## SnO<sub>2</sub> [#227]
PBEsol results
mass density: 2.915 g/cm3
average nearest-neighbor distance ⟨d<sub>NN</sub>⟩: 1.910 Å
lattice parameter a: 8.823 Å
mean bond length between the Sn site and its 4 nearest neighbours: 1.910 Å
measured: SnO2 (P42/mnm): density 7 g/cm³ (288 to 298 K)

## Hf<sub>2</sub>ZrSiO<sub>8</sub> [#25]
PBE results
mass density: 7.687 g/cm3
average nearest-neighbor distance ⟨d<sub>NN</sub>⟩: 1.985 Å
lattice parameter a: 3.476 Å
b-axis length: 3.507 Å
unit-cell parameter c: 10.71 Å
mean bond length between the Si site and its 4 nearest neighbours: 1.913 Å

## Fe<sub>8</sub>CoNi<sub>3</sub> [#164]
PBEsol results
mass density: 8.704 g/cm3
average nearest-neighbor distance ⟨d<sub>NN</sub>⟩: 2.466 Å
lattice parameter a: 2.470 Å
unit-cell parameter c: 24.62 Å
mean bond length between the Co site and its 12 nearest neighbours: 2.461 Å

## Zr<sub>3</sub>Si<sub>3</sub>N<sub>8</sub> [#174]
PBEsol results
mass density: 4.128 g/cm3
average nearest-neighbor distance ⟨d<sub>NN</sub>⟩: 1.832 Å
lattice parameter a: 8.331 Å
unit-cell parameter c: 3.146 Å
mean bond length between the Zr site and its 4 nearest neighbours: 2.035 Å